Simulation summary

Task: estimate the r²SCAN+SOC result for a neutral missing Sb atom in Pt5SrSb (P-1, #2) (42-atom supercell, referenced to the pure elements) (remark: doubtful: it includes the strain energy of another functional's geometry).
Answer: formation energy 2.95 eV

Q: What does SOGGA give for a neutral missing Zr atom (site 2 of 2) in InZr6Hf (P-6m2, #187) (24-atom supercell, referenced to the pure elements) (remark: doubtful: it includes the strain energy of another functional's geometry)?
A: The formation energy is 2.78 eV.

Q: What does PET-OMAD-S (machine-learned potential) give for a neutral Hf vacancy (13-fold site) in Hf6PdIn2 (P-62m) (27-atom cell, from the pure elements)?
A: The formation energy is 2.31 eV.

Task: estimate the r²SCAN+D3(BJ)-ATM result for a neutral missing S atom (site 1 of 4) in Mo3TiS8 (Pmm2, #25) (24-atom supercell, referenced to the pure elements).
Answer: formation energy 2.53 eV

Task: estimate the PET-OMAD-S (machine-learned potential) result for a neutral missing Si atom in Al2CaSi2 (P63/mmc, #194) (30-atom supercell, referenced to the pure elements).
Answer: formation energy 1.49 eV

Q: What does rVV10 give for a neutral missing Rb atom in ZrAg2Rb2Se2Te2 (C2, #5) (36-atom supercell, referenced to the pure elements) (remark: doubtful: it includes the strain energy of another functional's geometry)?
A: The formation energy is 2.91 eV.

Task: estimate the PET-OMat-S (machine-learned potential) result for a neutral missing Be atom in Ni2BeSi (P4/mmm, #123) (32-atom supercell, referenced to the pure elements).
Answer: formation energy 1.31 eV

Q: What does HSE give for a neutral Sb antisite on the Ti site (14-fold site) in CoTi6Sb2 (P-62m, #189) (27-atom supercell, referenced to the pure elements) (remark: doubtful: it includes the strain energy of another functional's geometry)?
A: The formation energy is 0.42 eV.

Task: estimate the MS-B86bl result for a neutral O interstitial defect in In2Pt5 (Cccm, #66) (28-atom supercell, Pt-rich conditions) (remark: doubtful: it includes the strain energy of another functional's geometry).
Answer: formation energy 0.09 eV

Task: estimate the GGA-PBEsol result for a neutral missing Sc atom in Sc2GeTe (R-3m, #166) (28-atom supercell, referenced to the pure elements).
Answer: formation energy 3.96 eV

Task: estimate the r²SCAN result for a neutral missing Cs atom in Nb2BiCsO7 (Pmc21, #26) (44-atom supercell, referenced to the pure elements).
Answer: formation energy 5.36 eV

Task: estimate the r²SCAN result for a neutral H interstitial defect in GaZnCu6 (P-6m2, #187) (24-atom supercell, referenced to the pure elements).
Answer: formation energy 0.91 eV

Q: What does r²SCAN+SOC give for a neutral In antisite on the Sb site in In3SbSe2 (I4/mmm, #139) (30-atom supercell, referenced to the pure elements)?
A: The formation energy is 0.38 eV.

Q: What does GGA-PBEsol give for a neutral Hf-on-Zr antisite in Hf4ZrN4 (I4/m) (36-atom cell, from the pure elements)?
A: The formation energy is 0.22 eV.

Q: What does GGA-PBEsol give for a neutral Ni antisite on the Ga site in GaNi2Ca (P63/mmc, #194) (32-atom supercell, referenced to the pure elements)?
A: The formation energy is 1.25 eV.

Task: estimate the GGA-PBEsol result for a neutral missing O atom (4-fold site) in UNaO4 (R-3m, #166) (24-atom supercell, referenced to the pure elements).
Answer: formation energy 0.00 eV